Computed values

With HSE06, we obtain for Fe on Ga's site next to Mg on Ga's site in β-Ga2O3 (C2/m) (charge +1, spin 3/2, on the Ga site with 6 O at a mean 2.00 Å and the Ga site with 6 O at a mean 2.00 Å, about C1 symmetry, nucleus: Fe with 6 O at 1.75 to 1.98 Å, part of the defect and with the most spin) (remark: the ground state is unsure) an atomic spin population (Voronoi partitioning) of 2.856 electrons, a site-projected net spin of s character (PAW sphere) of 0.015 electrons, an integrated p spin density inside the atomic PAW sphere of 0.029 electrons and a d contribution to the site's PAW-sphere spin magnetisation of 2.790 electrons.

With r²SCAN on HSE06 geometries, we obtain for a vacancy of Ge next to interstitial F in diamond-cubic Ge (Fd-3m) (at the measured lattice, charge -1, spin 1, about Cs symmetry, nucleus: Ge with 3 Ge at 2.47 to 2.53 Å, 3.36 Å from the atom with the most spin) (remark: the ground state is unsure; probably depends on the cell's size) an atomic spin population (Voronoi partitioning) of 0.156 electrons.

Calculations on a pair made of Si on the Hf site and Si on the Hf site in zircon-type HfSiO4 (charge +3, spin 3/2, about C1 symmetry, nucleus: Si with 4 O at 1.60 to 1.71 Å, part of the defect, 7.06 Å from the atom with the most spin) with PBEsol on HSE06 geometries yield an atomic spin population (Voronoi partitioning) of 0.000 electrons.

Calculations on a pair made of a Sn dopant on a Hf site and a Ca dopant on a Hf site in monoclinic HfO2 (charge -1, spin 1/2, about C1 symmetry, nucleus: Hf with 7 O at 1.98 to 2.32 Å, 2.09 Å from the atom with the most spin) with DD-PBE0 on HSE06 geometries (remark: this charge is never the stable one) yield an atomic spin population (Voronoi partitioning) of -0.014 electrons.

Calculations on a pair made of a S dopant on a C site and C on the Si site in 4H-SiC (4H polytype, charge +1, spin 1/2, on the hexagonal site of C and the quasi-cubic site of Si, about Cs symmetry, nucleus: Si with 4 C at 1.87 to 1.90 Å, 2.63 Å from the atom with the most spin) with PBEsol on HSE06 geometries yield an atomic spin population (Voronoi partitioning) of 0.030 electrons.

With r²SCAN on HSE06 geometries, we obtain for a pair made of a Na interstitial defect and a Zr dopant on a Si site in alpha-quartz SiO2 (P3221, #154) (charge 0, spin 1/2, about C1 symmetry, nucleus: Na with 6 O at 2.14 to 2.47 Å, part of the defect, 3.16 Å from the atom with the most spin) (remark: this charge is never the stable one) an atomic spin population (Voronoi partitioning) of 0.005 electrons.

Calculations on a pair made of a Si dopant on a B site and a Be dopant on a B site in hexagonal BN (at the measured lattice, charge +1, spin 1/2, about C1 symmetry, nucleus: Si with 4 N at 1.63 to 1.99 Å, part of the defect, 4.06 Å from the atom with the most spin) with HSE06 yield an atomic spin population (Voronoi partitioning) of 0.000 electrons and a d contribution to the site's PAW-sphere spin magnetisation of 0.001 electrons.

Calculations on a pair made of a Fe interstitial defect and an Au substitutional in Si (charge -1, spin 2, about Cs symmetry, nucleus: Si with 3 Si at 2.33 to 2.34 Å, 1 Au at 2.41 Å and 1 Fe at 2.88 Å, 2.88 Å from the atom with the most spin) with PBEsol on HSE06 geometries (remark: the ground state is unsure; another electronic state than HSE06's; not a gapped ground state in this method) yield an atomic spin population (Voronoi partitioning) of 0.077 electrons.

Calculations on a Co dopant on a Ti site in rutile TiO2 (charge 0, spin 1/2, about C1 symmetry, nucleus: Ti with 6 O at 1.88 to 2.01 Å, 3.5 Å from the atom with the most spin) with DD-PBE0 on HSE06 geometries (remark: a lower, rearranged state exists) yield an atomic spin population (Voronoi partitioning) of -0.001 electrons.

Calculations on a pair made of a Ti dopant on a Zr site and a La dopant on a Zr site in monoclinic ZrO2 (charge -2, spin 1/2, about C1 symmetry, nucleus: La with 7 O at 2.27 to 2.48 Å, part of the defect, 3.8 Å from the atom with the most spin) with r²SCAN on HSE06 geometries yield an atomic spin population (Voronoi partitioning) of 0.002 electrons.

Calculations on an Ag dopant on a Si site in zinc blende SiGe (F-43m, #216) (an ordered alloy, charge -2, spin 1/2, about C1 symmetry, nucleus: Ge with 3 Si at 2.36 to 2.40 Å and 1 Ag at 2.46 Å, 3.93 Å from the atom with the most spin) with DD-PBE0 on HSE06 geometries yield an atomic spin population (Voronoi partitioning) of 0.091 electrons.

With r²SCAN on HSE06 geometries, we obtain for a pair made of a Zn dopant on a Ga site and a Cd dopant on a Ga site in GaP (charge -1, spin 1/2, about Cs symmetry, nucleus: P with 3 Ga at 2.34 to 2.36 Å and 1 Zn at 2.39 Å, 3.69 Å from the atom with the most spin) an atomic spin population (Voronoi partitioning) of 0.109 electrons.

Calculations on a pair made of the Ga vacancy and a Sn dopant on a Ga site in GaAs (charge 0, spin 1, about Cs symmetry, nucleus: Ga with 4 As at 2.44 to 2.47 Å, 2.44 Å from the atom with the most spin) with HSE06 (remark: probably depends on the cell's size) yield an atomic spin population (Voronoi partitioning) of 0.009 electrons, a site-projected net spin of s character (PAW sphere) of -0.003 electrons, an integrated p spin density inside the atomic PAW sphere of 0.001 electrons and a d contribution to the site's PAW-sphere spin magnetisation of 0.007 electrons.

Calculations on a pair made of an O substitutional and a B substitutional in cubic diamond (C) (charge 0, spin 1/2, about Cs symmetry, nucleus: C with 4 C at 1.53 to 1.54 Å, 3.71 Å from the atom with the most spin, mean of 2 alike) with r²SCAN on HSE06 geometries yield an atomic spin population (Voronoi partitioning) of 0.011 electrons.

With HSE06, we obtain for a pair made of a Si dopant on an Al site and a Hf dopant on an Al site in alpha-Al2O3 (R-3c, #167) (charge -1, spin 1/2, about C3 symmetry, nucleus: Hf with 6 O at 1.99 to 2.22 Å, part of the defect, 2.66 Å from the atom with the most spin) (remark: this charge is never the stable one) an atomic spin population (Voronoi partitioning) of 0.044 electrons, a site-projected net spin of s character (PAW sphere) of 0.001 electrons, an integrated p spin density inside the atomic PAW sphere of 0.001 electrons and a d contribution to the site's PAW-sphere spin magnetisation of 0.038 electrons.

With r²SCAN on HSE06 geometries, we obtain for Au on Al's site in wurtzite AlN (P63mc) (charge 0, spin 1, about C1 symmetry, nucleus: Au with 4 N at 2.11 to 2.18 Å, part of the defect and with the most spin) an atomic spin population (Voronoi partitioning) of 0.619 electrons.